* Sr₂Mg₃HgBi₄ [No. 12]: r2SCAN+rVV10 bulk modulus 38 GPa
* Ag4CdFe2SnO8 [P1]: r²SCAN bulk modulus 132 GPa
* K2Nb3SbO11 [C2/c]: r²SCAN bulk modulus 176 GPa
* CO2 [P42/mnm]: r2SCAN+rVV10 bulk modulus 11 GPa [lab value: CO2 (I, Pa-3): bulk modulus 6.1 GPa]
* Nb₄Tc₂O₁₅ [No. 15]: r²SCAN bulk modulus 138 GPa
* MgCo6P4 [P-6m2]: r²SCAN bulk modulus 213 GPa
* Li₅Mn₇O₁₆ [No. 58]: r2SCAN+U bulk modulus 124 GPa
* tantalum dioxide (TaO₂) [No. 14]: r2SCAN+rVV10 bulk modulus 258 GPa